Simulation summary

[r²SCAN+D3(BJ)] Zr3SSe5 (No. 156) (remark: without LO-TO splitting): highest zone-center phonon = 315 cm-1